Simulation summary

With DFT-PBEsol, we obtain for antimony replacing carbon (Sb(C)) in AcCN2F (space group P2_1/m, #11) (1/6 substitution) a substitution energy of 4.7 eV.
With DFT-HSE06, we obtain for a neutral oxygen vacancy defect (Vac(O)) in Y4O (space group Pm-3m, #221) (35-atom cell, Y-rich growth conditions) (remark: doubtful: it includes the strain energy of another functional's geometry) a defect formation energy of -0.3 eV.
With PET-OMat-S (machine-learned potential), we obtain for a neutral K-on-Cs antisite (site 3 of 3) in Cs3KAg2Sb2 (space group Pm) (32-atom cell, from the pure elements) a defect formation energy of 0.1 eV.
With DFT-PBEsol, we obtain for Zr4InC2S (space group P-6m2) an elastic constant C33 of 265.6 GPa, an elastic constant C44 of 104.7 GPa, a Poisson's ratio (Hill average) of 0.217, a longitudinal speed of sound in a polycrystal of 6.489 km/s, a transverse speed of sound in a polycrystal of 3.900 km/s and an elastic Debye temperature of 504.7 K.